First-principles data

Formula & Symmetry & Method & Remark & Formation energy [eV/atom] \\
\hline
ordered CsCdCl$_{1.5}$Br$_{1.5}$ & Pmm2 & DFT-PBEsol & - & -1.46 \\
HfSiC$_2$ & P3m1 & DFT-PBE & - & -0.09 \\
EuDyCoGe$_2$ & C2/m & PBE+U & - & -0.62 \\
Sn$_2$SiGe$_3$ & P3m1 & PET-OMat-S (machine-learned potential) & - & 0.07 \\
AgCuPdAl & F$\bar{4}$3m & DFT-PBEsol & - & -0.34 \\
lanthanum niobate (LaNbO$_4$) & P$\bar{4}$m2 & MACE-MPA-0 (machine-learned potential) & - & -2.93 \\
LaNbS$_4$ & Cm & DFT (LDA) & doubtful: it includes the strain energy of another functional's geometry & -1.26 \\
SrFeNO$_2$ & P4/mmm & DFT (r2SCAN) & doubtful: it includes the strain energy of another functional's geometry & -1.38 \\